First-principles data

formula; space group; method; formation energy [eV/atom]
LaIrAs2; R-3m; PBEsol; -0.9
Pd2CuAs; Fm-3m; HSE06; -0.4